DFT results

formula & space group & system & functional & remark & result \\
\hline
zinc-blende CdTe & F$\bar{4}$3m & (H$_{i}$–Va$_{Te}$) defect complex, charge +1, atom: Cd with 1 H at 1.95 Å and 3 Te at 2.84 to 2.96 Å, 1.9 Å from the defect & HSE06 ΔSCF on r2SCAN geometries & such values missed their lab check, which had only other elements & core-level Cd 3d binding-energy shift (relative to the perfect crystal) 0.44 eV \\
amorphous In-Ga-Zn oxide (In:Ga:Zn = 1:4:1) & - & Zn atom (bonded to 3 O; to 4 O without the defect; 1.92 Å from the defect) at an O vacancy (charge 0; the missing O was bonded to 1 Ga and 2 Zn; nearest metals Zn at 1.5 Å, Ga at 1.7 Å, Zn at 1.9 Å, Ga at 3.2 Å and In at 3.6 Å) & LAK on r2SCAN geometries & such values missed their lab check; a learned potential made the glass; includes a lasting rearrangement of the glass; the sign means little, as η is near 1 & quadrupole coupling C_Q of ⁶⁷Zn -29.6 MHz \\
diamond (C) & - & (Sn$_{C}$–N$_{C}$) defect complex, q = +1 & r2SCAN meta-GGA & such values missed their lab check; one k-point can split like atoms by about 0.3 eV & initial-state C 1s binding-energy shift from the perfect crystal (mean over 3 atoms 1.9 Å from the defect's centre) 2.28 eV; initial-state C 1s binding-energy shift from the perfect crystal (mean over 3 atoms 2.4 Å from the defect's centre) -0.41 eV; initial-state C 1s binding-energy shift from the perfect crystal (mean over 6 atoms 2.6 Å from the defect's centre) 1.13 eV; initial-state C 1s binding-energy shift from the perfect crystal (mean over 3 atoms 3.1 Å from the defect's centre) 0.83 eV \\
bare Al(111) & - & O atom (in CO; bonded to C; one of 2 alike) of the adsorbed product of the step W(CO)5* → W(CO)4* + CO* (earlier: W(CO)6 dissociates at its bond to CO), coverage 0.91 per nm² & r2SCAN ΔSCF on r2SCAN+rVV10 geometries & its lab check passed, but had no case like this; the product may have lower forms & core-level O 1s binding energy (from the Fermi level, calibrated to one measured line) 532.58 eV \\
Nb_5/α-cristobalite SiO$_{2}$(101), F coverage 4.9 per nm² & - & most stable isomer not lying flat on the surface & r2SCAN+rVV10 & - & shortest Nb-Nb distance within the cluster 2.36 Å; shortest distance to a surface O atom 2.27 Å; net Bader charge on the cluster 1.30 e; net Hirshfeld spin moment on the cluster 1.0 μB; adhesion energy against the free cluster frozen in this shape (positive if bound) 2.53 eV \\
bare AlN(10-10) & - & surface N atom (bonded to 3 Al, and to C of the adsorbate; 0.1 Å above the adsorbate-free surface's top heavy atom) beside intact adsorbed Mo(CO)6, coverage 1.08 per nm² & HSE06 ΔSCF on r2SCAN+rVV10 geometries & its lab check passed, but had no case like this; a bond of the surface opens & core-level N 1s binding energy (from the vacuum level of the adsorbate-free surface, calibrated to one measured line) 402.56 eV; core-level N 1s binding-energy shift (relative to the substrate's own line) 1.44 eV \\
clean Co(0001) surface & - & surface Co atom (bonded to 9 Co, and to N of the adsorbate; 0.1 Å above the adsorbate-free surface's top heavy atom; one of 3 alike) beside the adsorbed product of the step Ti(NMe2)4 → Ti(NMe2)3* + NMe2*, at a coverage of 1.19/nm² & PBEsol ΔSCF on r2SCAN+rVV10 geometries & its lab check passed, but had no case like this; its calibration, in a metal, may not carry over; the product may have lower forms; about the mean of a spin-split line & core-level Co 2p3/2 binding energy (from the Fermi level, calibrated to one measured line) 778.26 eV \\
intermediate in the aqueous cleavage of the Mo-O bond of MoO2(OH)-OMoO2OH (a cluster model of MoO3) by HF2⁻ with NH4⁺ & - & 3 further explicit waters, etchant at 1 mol/L, its parts already together, a path on which the metal first binds the new group; at this point: with the bond whole and a new group other than water on the metal & ωB97M-V/SMD//B3LYP-D4 & - & Mo-F Wiberg bond order (new bond) 0.56 \\
dissociation step *W(C2H5)Br4 → *WBr4 + *C2H5 on the (110) facet of W & - & - & harmonic transition-state theory on rev-vdW-DF2 & this method missed its lab check on barriers; only an estimate, as no saddle converged; a reactant or product has no intact minimum & log10 of the backward rate constant in s⁻¹ (300 °C, per site at unit coverages) -1.6 \\
4H-SiC & - & F interstitial next to vanadium incorporated on the Si sublattice, 4H polytype, charge -1, spin 1/2, on the hexagonal site of Si, about Cs symmetry, nucleus: C with 3 Si at 1.85 to 1.87 Å and 1 V at 1.99 Å, 1.99 Å from the atom with the most spin & DD-PBE0 on HSE06 geometries & a mean over unlike nuclei or directions & isotropic ¹³C hyperfine coupling a -14.9 MHz; axial ¹³C hyperfine coupling b (A∥ = a + 2b) -1.35 MHz; net spin on the atom (in its Voronoi cell) 0.002 electrons \\
bond scission of adsorbed CH$_{3}$NCH$_{2}$ that gives CH$_{3}$NCH* and H* on platinum (111) & - & - & harmonic transition-state theory on r2SCAN+rVV10//rev-vdW-DF2 & the same calculation in rev-vdW-DF2 missed its lab check on barriers & log10 of the forward rate constant in s⁻¹ (200 °C) 7.7; log10 of the forward rate constant in s⁻¹ (300 °C) 8.7; log10 of the forward rate constant in s⁻¹ (400 °C) 9.5; log10 of the backward rate constant in s⁻¹ (300 °C, per site at unit coverages) 3.7; log10 of the reaction probability per collision from the gas (300 °C) 0.0 \\
isolated slab with 16 metal-atom layers built from bulk ferroelectric Pca21 Hf$_{0.5}$Zr$_{0.5}$O$_{2}$ in the (011) orientation & - & P$_{s}$ along c, interleaved Hf and Zr atomic layers, nothing adsorbed & r2SCAN+rVV10 & not checked against measurements; it may have no barrier to the lower form; only metastable & mean cation Bader charge in cation layer 7 (counted from the polarization's positive face) 2.67 e; mean cation Bader charge in cation layer 8 (counted from the polarization's positive face) 2.67 e; mean cation Bader charge in cation layer 9 (counted from the polarization's positive face) 2.67 e; mean cation Bader charge in cation layer 10 (counted from the polarization's positive face) 2.67 e; mean cation Bader charge in cation layer 11 (counted from the polarization's positive face) 2.67 e; mean cation Bader charge in cation layer 12 (counted from the polarization's positive face) 2.67 e \\
HfC & Fm-3m & Mo migration by the interstitial mechanism & optB86b-vdW on r2SCAN geometries & not checked against measurements & migration barrier (in all three dimensions) 0.69 eV; solution energy at the highest saddle (against bulk Mo) 10.53 eV \\
clean Ta(110) surface & - & C atom (in C8H10O2Ru; bonded to 3 C and Ru; one of 2 alike) of the adsorbed product of the step Ru(dmbd)(CO)3 → Ru(dmbd)(CO)2* + CO* (dmbd = 2,3-dimethylbutadiene), at a coverage of 0.81/nm² & r2SCAN ΔSCF on r2SCAN+rVV10 geometries & not checked against measurements; the product may have lower forms & core-level C 1s binding-energy shift (relative to C bonded to 3 C and Ru in gaseous Ru(dmbd)(CO)3, after adding the adsorbate-free surface's work function) -1.65 eV; initial-state part of the C 1s shift (relative to C bonded to 3 C and Ru in gaseous Ru(dmbd)(CO)3, after adding the adsorbate-free surface's work function) 0.48 eV \\
zinc blende ZnO doped with Si on 2.08% of cation sites, charge-compensated by cation vacancies on 2.08% of cation sites & - & no applied stress, one SQS realization with cell contents Zn$_{46}$SiO$_{48}$ & r2SCAN+rVV10 & not checked against measurements & lattice constant a 4.532 Å \\
gaseous MgCp(tBu) & - & name: (tert-butyl)(cyclopentadienyl)magnesium & ωB97M-V//ωB97X-D3(BJ) & - & change in the cation's energy on relaxing from the neutral's geometry -0.74 eV \\
HfN & Fm$\bar{3}$m & pure shear stress on the (111) plane in the [11$\bar{2}$] direction & RPBE & not checked against measurements; in r2SCAN an instability sets in before the peak & engineering shear strain at the peak stress 38.5 % \\
fluorinated (111) facet of bixbyite Y$_{2}$O$_{3}$ carrying 3.1 F per square nanometre & - & reaction Y* + 3 F* + 2 SiI4(g) → Y vacancy + YFI2(g) + 2 SiFI3(g) at a top Y atom (originally bonded to 3 O and 3 F), simulation cell with a 1.94 nm² cross-section parallel to the surface & r2SCAN+rVV10 & this method missed its lab check on which materials etch & overall reaction energy per atom removed 7.70 eV \\
amorphous In-Zn oxide (In:Zn = 2:1) & - & O atom (bonded to 3 In at 2.09 to 2.12 Å), defect-free, quenched sample 7 & LAK on r2SCAN geometries & such values missed their lab check; a learned potential made the glass & quadrupole coupling C_Q of ¹⁷O 5.32 MHz \\
encounter complex of the gas-phase oxidative addition Rh(Me-amd)(CO) + SiH$_{2}$Cl$_{2}$ -> RhH(Me-amd)(SiHCl$_{2}$)(CO) & - & singlet; Me-amd: N,N'-dimethylacetamidinate & ωB97X-D3(BJ) & - & entropy at 298 K and 1 bar relative to the separated reactants -174.5 J/(mol K); Rh-Cl distance (additional bond between the two reactants) 2.39 Å; Rh-Cl Mayer bond order (additional bond between the two reactants) 0.47; total Hirshfeld charge on the first reactant's atoms 0.09 e \\
Ga vacancy near the Al$_{2}$O$_{3}$/As-terminated In$_{0.5}$Ga$_{0.5}$As(001) interface & - & 5.4 Å deep in In$_{0.5}$Ga$_{0.5}$As, interface 1, top As-terminated In$_{0.5}$Ga$_{0.5}$As(001)/Al$_{2}$O$_{3}$ interface & HISS & one site in one model; a metastable level in HSE06; the defect moves or rebonds away from this site; the same calculation in HSE06 missed its lab check & transition level above valence band of In0.5Ga0.5As (+3/+2) 0.30 eV; transition level above valence band of In0.5Ga0.5As (0/-1) 0.54 eV \\
O vacancy with added H near the SiO$_{2}$/Si(001) interface (model 3) & - & at a depth of 0.3 Å in the Si from interface 1 & HISS & one site in one model; not checked against measurements & passivation reaction energy (negative if exothermic) exchanging atoms with H2 molecules (Fermi level at mid-gap of Si) 0.20 eV \\
oxidation of the Si–Ge bond in the SiGe cluster model SiH$_{2}$(GeH$_{3}$)-GeH$_{3}$ by H$_{2}$O$_{2}$ in aqueous solution & - & 4 extra explicit waters, c(etchant) = 1 mol/L, oxidation in one step & ωB97M-V/SMD//B3LYP-D4 & this method missed its lab check & Gibbs energy of the reactant complex relative to the separated reactants (25 °C) 24.9 kJ/mol; Gibbs energy of the transition state relative to the separated reactants (Si-O forms, Ge-O forms, Si-Ge breaks, O-O breaks and 4 H transfers, 25 °C) 129.0 kJ/mol; Gibbs energy of the product complex relative to the separated reactants (25 °C) -401.2 kJ/mol \\
β-Si$_{3}$N$_{4}$ & P6$_{3}$/m & (Hf$_{Si}$–Ge$_{Si}$) defect complex, overall spin moment 1 μB when the defect charge is -1, 0 μB when it is -2, metastable arrangement when it is -2 & HSE06 hybrid DFT & one charge is never the lowest (negative U) & transition level above valence band (-1/-2) 5.06 eV; transition level below conduction band (-1/-2) 0.71 eV \\
hexagonal BN & - & (Va$_{B}$–Si$_{B}$) defect complex, at the measured lattice, charge 0, atom: N with 2 N at 1.40 to 1.46 Å and 1 Si at 1.85 Å, part of the defect & r2SCAN ΔSCF & such values missed their lab check & core-level N 1s binding-energy shift (relative to the perfect crystal) 1.87 eV; initial-state part of the N 1s shift (relative to the perfect crystal) 2.77 eV; final-state (screening) part of the N 1s shift (relative to the perfect crystal) -0.90 eV \\
zinc-blende InP & - & Na$_{In}$, total magnetization (μB): 1 for q = -1, 0 for q = -2 & HSE06 + one-dimensional multiphonon theory & from an extrapolated curve; near or past the s-wave limit, so it only shows fast capture; such values missed their lab check badly, and real capture can be far faster & direct multiphonon capture cross-section at 300 K (hole capture at charge -2) 1.6e-13 cm²; direct multiphonon capture cross-section at 150 K (hole capture at charge -2) 7.4e-14 cm²; direct multiphonon capture cross-section at 450 K (hole capture at charge -2) 1.9e-13 cm²; direct multiphonon capture coefficient at 300 K (hole capture at charge -2) 2.2e-06 cm³/s; activation energy of the capture cross-section near 300 K (hole capture at charge -2) 0.02 eV \\
WSe$_{2}$ & - & Se primary knock-on atom (PKA), 2H, bonded to 3 W, 150 atoms at 0 K, r2SCAN+rVV10 lattice, kick [0.7 0.3 -1 0.48], 31° off bond, 0.9 Å impact parameter with the Se atom 4.6 Å ahead, one run after a 67.5 eV kick & PBEsol on r2SCAN geometries & not checked against measurements & potential energy over the perfect crystal's (at the trajectory's highest frame) 47.69 eV \\
reaction of H$_{2}$O$_{2}$ with YF$_{2}$(H$_{2}$O)–OY(OH)$_{2}$(H$_{2}$O) (model compound for Y$_{2}$O$_{3}$) in water that cleaves the Y–O linkage but not the reagent's O–O bond & - & 3 additional explicit water molecules, 1 M etchant, pathway in which the metal first binds the incoming group & r2SCAN-D4/SMD//B3LYP-D4 & this method missed its lab check; includes the metal's uptake of water; the metal may hold too few waters; forms with a further bridge, which can be much lower, were left out & Gibbs energy of the reactant complex relative to the separated reactants (25 °C) -89.3 kJ/mol; Gibbs energy of the first transition state relative to the separated reactants (Y-O forms, 25 °C) -74.9 kJ/mol; Gibbs energy of the first intermediate relative to the separated reactants (with the bond whole and a new group other than water on the metal, 25 °C) -87.1 kJ/mol; Gibbs energy of the second intermediate relative to the separated reactants (with the bond whole and a new group other than water on the metal, 25 °C) -99.3 kJ/mol; Gibbs energy of the third intermediate relative to the separated reactants (with the bond whole and a new group other than water on the metal, 25 °C) -106.6 kJ/mol; Gibbs energy of the fourth transition state relative to the separated reactants (Y-O breaks, 25 °C) -70.3 kJ/mol \\
clean Au(111) surface & - & band of the antisymmetric deformation of CH3 bonded to Si (mixed with the umbrella of CH3 bonded to N; 7 modes per cell) at the reacting site after the step SiMe3(NMe2) → SiMe3* + NMe2*, cell covering 1.2 square nanometres & DFT (PBEsol) & not checked against measurements; the real surface's full reconstruction is left out; the product may have lower forms & infrared intensity (per cell, field normal to the surface) 3.2 km/mol \\
amorphous oxide with a metal composition of In:Ga:Zn = 3:2:1 & - & O atom (bonded to 2 In and 1 Ga at 1.89 to 2.16 Å), quenched sample no. 8, free of defects & r2SCAN with semicore states & such values missed their lab check; a learned potential made the glass & quadrupole coupling C_Q of ¹⁷O 3.82 MHz \\
zinc-blende GaAs & F-43m & Cu on Ga's site next to interstitial H, charge -1, atom: As with 1 Cu at 2.32 Å and 3 Ga at 2.42 Å, 2.3 Å from the defect & r2SCAN meta-GGA & - & Bader charge of As (ground state) -0.61 e; change in the Bader charge of As (from the perfect crystal) 0.06 e \\
Si at the coincidence interface of Ir(111) with TiN(001) & - & one solute atom per 1.02 nm², matched at 16:11 surface cells, rotated by 4.3°, TiN strained by 3.6% and 0.3% & DFT (PBEsol) & the same calculation in r2SCAN missed its lab check; an idealized interface, with no sites tried inside the TiN & Rice-Wang change in the work of separation per solute atom (negative if embrittling) (solute on the TiN fracture surface) 1.86 eV \\